DFT results

Compound & System & Theory & Remark & SAM formation energy per molecule vs the unfunctionalized surface and gas-phase precursor (negative if exothermic) [eV] \\
\hline
bare rutile TiO2(110) & ordered monolayer of the phosphonic acid C2H7O3P (R-PO(OH)2 → RPO3H* + H*, R = ethyl, H* on a surface anion), 2.61 molecules per nm², 1 per cell & r2SCAN+rVV10 on rev-vdW-DF2 geometries & not checked against measurements; sensitive to the slab's thickness & -2.96 \\